Computed values

* INT2 structure on the aqueous-phase pathway for Si–Ge scission of Si(GeH3)(OH)F-GeH3 (a molecular model of SiGe) by the OH⁻ anion, 3 further explicit waters, etchant at 1 mol/L, associative path; at this point: with the bond broken and a new group on the center: ωB97M-V/SMD//B3LYP-D4 intrinsic atomic orbital charge on the central Si 1.61 e, intrinsic atomic orbital charge on the leaving Ge -0.36 e